Computed values

LiSrPO4 (space group P61)
functional: DFT (r2SCAN)
static permittivity: 7.7

CaLaMnNbO6 (space group Pc)
functional: r²SCAN+U and HSE06
static permittivity: 32.6

Na4Mg(SCN)6 (space group P-31c)
functional: DFT (r2SCAN)
static permittivity: 5.4

ordered CaTe0.75S0.25 (space group P2/c)
functional: r²SCAN and r²SCAN+rVV10
static permittivity: 12.2

SrAl2SiO3N2 (space group P212121)
functional: DFT (r2SCAN)
static permittivity: 10.6

CaMoF6 (space group R-3)
functional: r²SCAN+U and HSE06
static permittivity: 5.4

Zn2FeTa2O8 (space group C2/c)
functional: r²SCAN+U and HSE06
static permittivity: 17.4

RbMnF4·H2O (space group C2/c)
functional: r²SCAN+U and HSE06
static permittivity: 6.0

Ca3B2S6 (space group C2/c)
functional: DFT (r2SCAN)
static permittivity: 11.3

Co2B2O5 (space group P-1)
functional: r²SCAN+U and HSE06
static permittivity: 7.8

CaLaMnCrO6 (space group Pc)
functional: r²SCAN+U and HSE06
static permittivity: 22.5

Ba2Ca2Sb2O (space group I4/mmm)
functional: r²SCAN and r²SCAN+rVV10
static permittivity: 19.6